First-principles data

| crystal | system | functional | remark | defect-induced band shift relative to the Fermi level in cation plane 7 [eV] | defect-induced band shift relative to the Fermi level in cation plane 8 [eV] |
|---|---|---|---|---|---|
| a shorted capacitor of wurtzite Al0.67Sc0.33N (0001) between Pt(111) electrodes | 8 cation planes thick, ordered alloy with zigzag chains of the rarer cation, fcc Pt strained to fit the film, abrupt single-domain model, polarized from bottom to top, with one added H atom in the bottom electrode, one per 55 Å², neutral cell, planes counted from the interface that the polarization points away from | r²SCAN+rVV10 | not checked against measurements | 0.00 | 0.00 |